r²SCAN+rVV10 gives Cs₄Cd₂I₃Br₅ (P1, no. 1) an atomic volume of 43.1 Å³/atom.
DFT (PBE) gives β-KSbP₂Se₆ (P2₁, no. 4) a magnetic moment of 0.00 μB/atom.
DFT (r2SCAN) gives TiCu4In (F-43m) a largest local moment of 0.90 μ_B, a Js of 0.00 T, a magnitude of the spin polarisation of the Fermi-level density of states of 0.0 % and a min(E_non-FM) − EFM of -4 meV per magnetic atom.
DFT (r2SCAN) predicts that LiPrMg4Bi4 (P3m1) has a ρ of 6.23 g/cm³.
r²SCANh gives K₂HgGeO₄ (I4̄, no. 82) a calculated energy gap of 2.74 eV.
DFT (PBE) predicts that the europium aluminum fluoride Eu₂AlF₇ (P2₁/c, no. 14) has a formation energy from the elements of -3.65 eV per atom.
DFT (r2SCAN) predicts that the lanthanum palladium platinum germanide La₂PdPtGe₆ (P4mm, no. 99) has a formation energy from the elements of -0.75 eV per atom.
r²SCAN+rVV10 gives the potassium nickel lead sulfide KNi₃PbS₂ (R3̄m, no. 166) an atomic volume of 20.6 Å³/atom.
DFT (r2SCAN) gives GdRhBi (F-43m) a formation energy from the elements of -0.80 eV per atom.
DFT (PBE) gives SmBS₃ (Pna2₁, no. 33) a ρ of 4.26 g/cm³ and an energy relative to competing phases of 13 meV atom⁻¹.
DFT (r2SCAN) predicts that intermetallic GdPaPt₂ (Pmmn, no. 59) has a ρ of 14.80 g/cm³, an energy relative to competing phases of 163 meV atom⁻¹, a cohesive energy (E_coh) of 6.43 eV per atom and a Fermi-level density of states of 0.91 per eV per atom.
DFT (r2SCAN) predicts that KLi₂H₃S₃ (Cm, no. 8) has a magnetic moment of 0.00 μB/atom.
DFT (PBE) predicts that Ni4CuAl3 (Im-3m) has a formation energy from the elements of -0.50 eV per atom.
DFT (r2SCAN) predicts that the bismuth cobalt manganese oxide Bi₄Co₃MnO₁₂ (P4mm, no. 99) has a largest local moment of 2.85 μ_B, a Js of 0.00 T, a magnitude of the spin polarisation of the Fermi-level density of states of 100 % and a min(E_non-FM) − EFM of -185 meV per magnetic atom.
r²SCAN+rVV10 gives MnNi₆GeTe (Amm2, no. 38) (remark: the magnetic order is undecided) a magnetic moment of 0.00 μB/atom.
hybrid DFT (HSE06) gives Bi2Sn5Te6Se2 (P-3m1) a calculated energy gap of 0.35 eV.
DFT (r2SCAN) gives the lithium tungsten sulfide LiWS₂ (P1̄, no. 2) a K0 of 91 GPa.
hybrid DFT (HSE06) predicts that the bismuth aluminum oxide BiAlO₃ (Cm, no. 8) has a calculated smallest valence-to-conduction band separation at the same k-point of 3.67 eV.
r²SCANh gives Li₂BeSiO₄ (I4̄2m, no. 121) a calculated energy gap of 7.23 eV.
DFT (r2SCAN) gives the rubidium silver niobium sulfide RbAg₂NbS₄ (C2, no. 5) a formation energy from the elements of -0.85 eV per atom.
DFT (PBEsol) predicts that intermetallic Er₂Rh₃Zn (P3̄m1, no. 164) has a formation energy from the elements of -0.73 eV per atom.
hybrid DFT (HSE06) gives the barium silver arsenide BaAgAs (P6₃/mmc, no. 194) a formation energy from the elements of -0.92 eV per atom.
r²SCAN+rVV10 predicts that the iron iodide FeI₃ (C2/m, no. 12) has a formation energy from the elements of -0.27 eV per atom.
hybrid DFT (HSE06) gives intermetallic CsAuHg (P4/nmm, no. 129) a calculated energy gap of 0.17 eV.
r²SCAN+rVV10 predicts that SiBrF₃ (P2₁, no. 4) has a magnetic moment of 0.00 μB/atom.
DFT (r2SCAN) predicts that the strontium titanium oxide SrTiO₃ (I4cm, no. 108) has a magnetic moment of 0.00 μB/atom.
DFT (r2SCAN) gives the cesium barium telluride Cs₂BaTe₂ (P3̄m1, no. 164) an atomic volume of 50.8 Å³/atom.
r²SCAN+rVV10 predicts that the vanadium oxide V₂O₅ (Ima2, no. 46) has a magnetic moment of 0.00 μB/atom.
DFT (r2SCAN) predicts that the strontium cobalt oxide Sr₂CoO₄ (P2₁, no. 4) has a formation energy from the elements of -2.25 eV per atom.
DFT (r2SCAN) predicts that the magnesium zinc titanium oxide MgZnTi₂O₆ (R3, no. 146) has a magnetic moment of 0.00 μB/atom.
DFT (r2SCAN) predicts that NbO(AsO₄) (P4/n, no. 85) has an atomic volume of 12.6 Å³/atom.
r²SCAN+rVV10 predicts that the sodium copper gold oxide Na₅Cu₃Au₂O₁₀ (C2/m, no. 12) has a formation energy from the elements of -1.07 eV per atom.